First-principles data

Within optB88-vdW//r2SCAN+rVV10, MoOCl4 adsorbed on a full inhibitor layer of butanethiol (bound by BuSH → C4H9S* + ½ H2; 6.1 per nm²) on clean W(110) surface (1.48 nm² cell) (remark: not checked against measurements; the adsorbed precursor is ionized, so this holds only at about one per cell) is found to have a molecular E_ads, negative for exothermic adsorption of -1.75 eV.

(cyclopentadienyl)indium adsorbed on amorphous HfO2 surface with an OH density of 6.7 nm⁻² (1.19 nm² cell) was studied in ωB97M-V//r2SCAN+rVV10 (remark: not checked against measurements; one patch of a glass that a learned potential made), where its molecular E_ads, negative for exothermic adsorption equals -0.96 eV.

Within optB88-vdW//r2SCAN+rVV10, H2 adsorbed on a full inhibitor layer of butanoic acid (bound by nPrCOOH + OH* → C4H7O2* + H2O; 3.4 per nm²) on amorphous SiO2 surface with an OH density of 4.1 nm⁻² (1.45 nm² cell) (remark: r2SCAN+rVV10 missed its lab check on layers' densities and losses; one patch of a glass that a learned potential made; the slab has a lower form) is found to have a molecular E_ads, negative for exothermic adsorption of -0.17 eV.

Within rev-vdW-DF2//r2SCAN+rVV10, tricarbonyl(trimethylenemethane)ruthenium adsorbed on a full inhibitor layer of p-toluidine (bound by toluidine → C7H8N* + ½ H2; 4.0 per nm²), less one molecule per cell, on bare Cu(111) (1.48 nm² cell) (remark: not checked against measurements) is found to have a molecular E_ads, negative for exothermic adsorption of -0.54 eV.